Simulation summary

Compound	Theory	Remark	Activation energy for adatom hopping along the easiest direction [eV]	Barrier for replacement of a surface-layer atom by the adatom (exchange process) [eV]
a single Ta adatom on Cu(100) under 3% of biaxial compression	DFT-PBEsol	not checked against measurements; functionals disagree on its spin	0.775	0.671